[r²SCAN] W7ReC8 (space group P-6m2): atomic volume = 10.3 Å3/atom
[r²SCAN] Na7CuTa4Sb4O24 (space group P-4): atomic volume = 11.4 Å3/atom
[r2SCAN+rVV10] Fm-3m BaF2(111) on Fd-3m C(111): shortest interatomic distance across the interface = 1.52 Å
[r2SCAN+rVV10 with HSE06 band edges] Ta3Al2C (100) [P4_132] deposited on KCl (100) [Fm-3m] (remark: this method failed a lab check: a barrier's change between two metals on one substrate): n-type Schottky barrier height = 1.46 eV, p-type Schottky barrier height = 5.13 eV